Calculated properties

At the r2SCAN level, Hf4RhIn in P4/mmm shows a states at the Fermi level per eV per atom of its element (Hf 5d) of 0.55, a states at the Fermi level per eV per atom of its element (Rh 4d) of 0.38, a states at the Fermi level per eV per atom of its element (In 5s) of 0.024 and a states at the Fermi level per eV per atom of its element (In 5p) of 0.35.

At the r2SCAN level, Zr3VFe8 in R3m shows a states at the Fermi level per eV per atom of its element (Zr 4d) of 0.69, a states at the Fermi level per eV per atom of its element (V 3d) of 1.42 and a states at the Fermi level per eV per atom of its element (Fe 3d) of 0.59.

According to r2SCAN, RbNaIn4 in P6/mmm has a states at the Fermi level per eV per atom of its element (In 5s) of 0.021 and a states at the Fermi level per eV per atom of its element (In 5p) of 0.41.

At the r2SCAN level, TaAs in P-6m2 shows a states at the Fermi level per eV per atom of its element (Ta 5d) of 0.26, a states at the Fermi level per eV per atom of its element (As 4s) of 0.001 and a states at the Fermi level per eV per atom of its element (As 4p) of 0.011.

At the r2SCAN level, Zn$_{2}$Pd$_{3}$Ba in P6/mmm shows a states at the Fermi level per eV per atom of its element (Ba 5d) of 0.38, a states at the Fermi level per eV per atom of its element (Pd 4d) of 0.10 and a states at the Fermi level per eV per atom of its element (Zn 3d) of 0.006.

At the r2SCAN level, Ni$_{8}$SiAs$_{2}$ in C2/m shows a states at the Fermi level per eV per atom of its element (Ni 3d) of 0.58, a states at the Fermi level per eV per atom of its element (Si 3p) of 0.25, a states at the Fermi level per eV per atom of its element (As 4s) of 0.035 and a states at the Fermi level per eV per atom of its element (As 4p) of 0.32.

At the r2SCAN level, Mn$_{4}$CrTi$_{3}$ in P4/mmm shows a states at the Fermi level per eV per atom of its element (Ti 3d) of 0.59, a states at the Fermi level per eV per atom of its element (Cr 3d) of 0.45 and a states at the Fermi level per eV per atom of its element (Mn 3d) of 0.72.

At the r2SCAN level, Zn$_{9}$Rh$_{2}$La in I4$_{1}$/amd shows a states at the Fermi level per eV per atom of its element (La 5d) of 1.02, a states at the Fermi level per eV per atom of its element (La 4f) of 0.14, a states at the Fermi level per eV per atom of its element (Rh 4d) of 0.50 and a states at the Fermi level per eV per atom of its element (Zn 3d) of 0.010.